Calculations on a Zn atom (bonded to 4 O; 3.54 Å from the defect) (the lower in coupling of 2 such) at an O vacancy (charge +2; the missing O was bonded to 1 In and 2 Zn; nearest metals Zn at 2.0 Å, In at 2.1 Å, Zn at 2.4 Å, Zn at 3.4 Å and Zn at 3.4 Å) in amorphous In-Zn-O with In:Zn = 1:1 with HSE06 on r²SCAN geometries (remark: such values missed their lab check; a learned potential made the glass; includes a lasting rearrangement of the glass) yield a quadrupole coupling C_Q of ⁶⁷Zn of 16.2 MHz.
Calculations on the encounter complex in the gas-phase protolytic reaction of WO(NH₂)₃Cl with NH₃ yielding WO(NH₂)₄ and HCl (total electron spin 0) with ωB97X-D3(BJ) yield a H-Cl distance (bond that the reaction forms) of 2.88 Å and a H-Cl Mayer bond order (bond that the reaction forms) of 0.00.
Calculations on an ordered monolayer of the phosphonic acid C11H25O4P (R-PO(OH)2 → RPO3H* + ½ H2, R = 11-hydroxyundecyl) on clean TiN(100) surface (areal density 3.74 nm⁻², 1-molecule supercell) with rev-vdW-DF2 yield a number of gauche bonds in the tails of 0 per cell, a mean number of bonds to the surface of 2 per molecule and a mean bond length from the molecule's O to the surface's Ti of 2.07 Å.
With HISS, we obtain for La on Zr's site next to a vacancy of O in HfZrO4 (Pc) (on the O site with 1 Hf + 2 Zr neighbours at a mean 2.11 Å, net spin 1 μB at charge -2 and 0 μB at charge -3) (remark: one charge is never the lowest (negative U); the host also self-traps holes; such values missed their lab check) a vertical emission energy if radiative (hole capture at charge -3) of 5.10 eV.
With r²SCAN molecular dynamics, we obtain for the recoil ejection of OH from the surface of surface of amorphous HfO₂, initially bare, with 2.5 HF per nm² added (one run with OH recoiling as a unit at an initial 8.592 eV along the outward normal, bound to the surface by 3 O–Hf bonds, its O starting 1.76 Å below the uppermost atom, 1.19 nm² supercell at 0 K) (remark: a learned potential made the glass) a rise of the OH (at 62.18 fs) of 3.52 Å and a rise of the OH (at 76.51 fs) of 4.03 Å.
With r²SCAN on r²SCAN+rVV10 geometries, we obtain for a C atom (bonded to 3 H and In; C-In 2.20 Å) of intact adsorbed (3-dimethylaminopropyl)dimethylindium on amorphous InGaZnO₄ with 6.9 OH groups/nm² (adsorbed at a surface density of 0.86 × 10¹⁴ per cm²) (remark: one small patch, and a learned potential made the glass; the surface is metastable, as it has a lower form; partly dissociated, with a bond stretched by over 18%; a bond of the surface opens) a Bader charge of C (ground state) of -0.35 e, a Bader charge of C (with the core hole, counting its charge) of -1.20 e and an adsorbate's gain of Bader electrons with the core hole (which overstates the charge transfer) of 0.11.
Calculations on the reaction Al(N(CH3)2)2(Me-amd)* → Al(N(CH3)2)(Me-amd)* + N(CH3)2* on Al-terminated NiAl(100) (Me-amd: N,N'-dimethylacetamidinate) with RPBE//rev-vdW-DF2 (remark: the barrier may be far too high, as the path may not begin at the reactant's lowest pose; no saddle, as the path falls straight to the products) yield an energy of the proposed path's top above the adsorbed reactant of 0.73 eV and an energy of the proposed path's top relative to the gas-phase reactant of -0.82 eV.
With r²SCAN ΔSCF on r²SCAN+rVV10 geometries, we obtain for an O atom (bonded to Mo, and to In of the surface; one of 2 alike) of intact adsorbed MoO2Cl2 on bare InP(110) (coverage 0.68 per nm²) (remark: its lab check passed, but had no case like this; less sure, as electrons probably drifted into a level that the hole pulls down) a core-level O 1s binding energy (from the vacuum level of the adsorbate-free surface, calibrated to one measured line) of 535.79 eV.
Calculations on the gas-phase dissociative electron attachment e⁻ + SbMe2(NHtBu) → SbMe(NHtBu)⁻ + CH3 with r²SCAN-D4//ωB97X-D3(BJ) (remark: not checked against measurements) yield a thermochemical threshold energy at 0 K of 1.36 eV.
Calculations on the band of the skeletal bend at B bonded to two Cl and O (one mode per cell) at the reacting site after the step O-H* + BCl3 → O-BCl2* + HCl on (101) surface of α-cristobalite SiO₂ with 4.9 Q³ silanols/nm² (1.6 nm² per periodic cell) with PBEsol (remark: not checked against measurements; the product may have lower forms; less sure, as it couples to atoms that were held) yield an infrared intensity (per cell, field normal to the surface) of 0.1 km/mol.
With ωB97M-V/SMD//B3LYP-D4, we obtain for the intermediate in the aqueous cleavage of the Si-Si bond of Si(OH)3-SiH2PH2 (a cluster model of phosphorus-doped silicon) by F⁻ (3 further explicit waters, etchant at 1 mol/L, associative path; at this point: adduct) a Si-Si Wiberg bond order (bond to the leaving group) of 0.85, an intrinsic atomic orbital charge on the central Si of 1.57 e, an intrinsic atomic orbital charge on the leaving Si of 0.25 e and a Si-F Wiberg bond order (new bond) of 0.43.
With ωB97M-V/C-PCM//B3LYP-D4, we obtain for the aqueous-phase hydrolysis of the Si-O linkage by water in the SiH(GeH₃)₂-OH cluster representing SiGe (extra explicit H2O: 3, medium: pure water, mechanism: associative) (remark: this method missed its lab check; the change with temperature is unreliable) a log10 of the Eyring rate per bond in s⁻¹ (80 °C, in pure water) of -2.9 and a log10 of the Eyring rate per bond in s⁻¹ (160 °C, in pure water) of -1.6.
Calculations on layered hexagonal phase of GaN containing zinc at 16.7% and germanium at 16.7% of the cation sites, constrained to stay flat (fully relaxed, single Ga₃₂Zn₈Ge₈N₄₈ SQS) with r²SCAN+rVV10 (remark: the same calculation in HSE06 missed its lab check) yield a calculated band gap (counting any defect levels) of 1.1 eV.
Calculations on a C–Zn defect pair (C_O–Zn_Al) in alpha-aluminium oxide (charge -1, spin 1, about C1 symmetry, nucleus: Zn with 4 O at 1.95 to 2.16 Å and 1 C at 2.14 Å, part of the defect, 2.14 Å from the atom with the most spin) with HSE06 (remark: the isotropic part lacks core polarization) yield an isotropic ⁶⁷Zn hyperfine coupling a of 29.9 MHz and an axial ⁶⁷Zn hyperfine coupling b (A∥ = a + 2b) of 5.02 MHz.
Calculations on a Cl atom (bonded to Mo, and to In of the surface) of intact adsorbed MoO2Cl2 on clean bixbyite In₂O₃(111) surface (adsorbed at a surface density of 0.56 × 10¹⁴ per cm²) with PBEsol ΔSCF on r²SCAN+rVV10 geometries (remark: not checked against measurements; at best metastable, as a reacted form is lower) yield a core-level Cl 2p3/2 binding-energy shift (relative to Cl bonded to Mo in gaseous MoO2Cl2) of -2.07 eV.
With r²SCAN, we obtain for a Zn atom (bonded to 4 O; 2.35 Å from the defect) at interstitial H (charge +1; as a hydroxyl; nearest metals Ga at 2.3 Å, Ga at 2.3 Å, Zn at 2.4 Å, Ga at 2.7 Å and Zn at 3.0 Å) in amorphous Ga-Zn-O with Ga:Zn = 1:1 (remark: not checked against measurements; a learned potential made the glass; includes a lasting rearrangement of the glass; without the cell's charged background, about 0.2 eV higher per unit of positive charge; with the core hole its sign may differ) an initial-state Zn 1s binding-energy shift (relative to its element's mean in the defect-free film) of 0.11 eV and an initial-state Zn 1s binding-energy shift (relative to the same atom without the defect) of 0.13 eV.
Calculations on Si-O bond breaking by HF₂⁻(aq) in SiO₂ modeled as a Si(OSiH₃)(OH)₂-OSiH₃ cluster (2 additional explicit H₂O, etchant at 1 mol L⁻¹, associative reaction path) with DLPNO-CCSD(T)/CBS//B3LYP-D4 plus ωB97M-V/SMD solvation (remark: this method missed its lab check) yield a Gibbs energy of the reactant complex relative to the separated reactants (25 °C) of 15.1 kJ/mol, a Gibbs energy of the first transition state relative to the separated reactants (Si-F forms, 25 °C) of 47.2 kJ/mol, a Gibbs energy of the first intermediate relative to the separated reactants (adduct, 25 °C) of 34.0 kJ/mol, a Gibbs energy of the second intermediate relative to the separated reactants (adduct, 25 °C) of 39.1 kJ/mol, a Gibbs energy of the third transition state relative to the separated reactants (Si-O breaks, 25 °C) of 43.0 kJ/mol and a Gibbs energy of the product complex relative to the separated reactants (25 °C) of 16.2 kJ/mol.
With RPBE//rev-vdW-DF2, we obtain for SiH₃F(ads) on HfSi(210) (Si-term., b < c < a) (remark: the same calculation in rev-vdW-DF2 missed its lab check) an adsorption energy (negative if bound) of -0.77 eV and a formation energy (against HF(g), SiH4(g) and H2(g)) of -1.75 eV.
Calculations on an O atom (bonded to 1 H at 0.97 Å and 3 Zr at 2.18 to 2.31 Å; bonded to the added H; 4.0 Å into the amorphous ZrO2 from the interface) at interstitial H (charge +1; 4.1 Å into the amorphous ZrO2 from the interface) in a stack of a-ZrO₂-coated a-Al₂O₃ with HSE06 ΔSCF (remark: atoms' shifts narrowly missed their lab check; one small model of the interface) yield a core-level O 1s binding-energy shift (relative to the same atom without the defect) of 2.42 eV.
With rev-vdW-DF2, we obtain for an ordered monolayer of the amine C4H11N (R-NH2 → RNH2*, R = butyl) on bare tetragonal SrTiO3(001), SrO-ended (3.3 molecules per nm², 1 per cell) (remark: this kind of calculation missed its lab check; such tilts were far too large) a tilt of the tails from the surface normal of 93 degrees.
With rev-vdW-DF2, we obtain for subsurface O interstitial in tetragonal MoSi₂(110), Mo/Si-terminated (adsorbate density 5.6 O nm⁻² (3/cell), lowest-energy subsurface position of the weakest-bound atom for depths down to 2.15 Å, remaining adsorbates on the surface) (remark: metastable, as a structure with another adatom moved lies lower) a largest displacement of a host atom (in the cell, from all its O atoms together) of 1.13 Å and a strain energy of the host lattice (in the cell, from all its O atoms together) of 1.95 eV.
With r²SCAN, we obtain for substitutional sodium on an zirconium site in a-Zr₄₁Si₁₁N₄₈ (averaged over the different sites) (remark: not checked against measurements; a learned potential made the glass) a substitution energy (against bulk Na and bulk Zr) of 2.55 eV.
Calculations on a Ga atom (bonded to 5 O; to 4 O without the defect; 3.28 Å from the defect) at an O vacancy (charge +2; the missing O was bonded to 3 Ga; nearest metals Ga at 1.7 Å, Ga at 2.1 Å, Ga at 2.2 Å, Ga at 2.5 Å and Ga at 3.3 Å) in amorphous In-Ga-O with In:Ga = 1:5 with r²SCAN (remark: such values missed their lab check; a learned potential made the glass) yield a quadrupole coupling C_Q of ⁷¹Ga of 14.0 MHz and a field-gradient asymmetry η of 0.83.
Calculations on an O vacancy with added F (charge +1; 0.9 Å into the amorphous Al2O3 from the interface; nearest its centre are F at 0.0 Å, Al at 1.8 Å and Ga at 1.9 Å) in a stack of amorphous Al2O3 on amorphous InGaZnO4 with PBEsol on HSE06 geometries (remark: atoms' shifts narrowly missed their lab check; one small model of the interface; includes a wider rearrangement of the stack; atoms move off their sites) yield an initial-state O 1s binding-energy shift caused by the defect (one atom 3.6 Å from the defect's centre) of 0.61 eV, an initial-state O 1s binding-energy shift caused by the defect (one atom 3.7 Å from the defect's centre) of 0.63 eV, an initial-state Al 2p binding-energy shift caused by the defect (one atom 3.7 Å from the defect's centre) of 0.62 eV and an initial-state O 1s binding-energy shift caused by the defect (one atom 3.8 Å from the defect's centre) of 0.32 eV.